Calculated properties

Q: What does MACE-MPA-0 (machine-learned potential) give for MgZn5O6 (P31m)?
A: The lowest optical phonon at the zone centre (negative if imaginary) is 98.88 cm⁻¹.

Task: estimate the PET-MAD-S 1.6 (machine-learned potential) result for Ag₂In₅ (C2/m).
Answer: lowest optical phonon at the zone centre (negative if imaginary) 36.58 cm⁻¹

Q: What does EAM (force field) give for Ni₂Cu₃ (C2/m)?
A: The lowest optical phonon at the zone centre (negative if imaginary) is 132.1 cm⁻¹.

Q: What does DFT-PBEsol give for Ge2NPO (Cc)?
A: The lowest optical phonon at the zone centre (negative if imaginary) is 93.48 cm⁻¹, the mean electronic relative permittivity is 6.622 and the long-wavelength refractive index (mean over directions) is 2.573.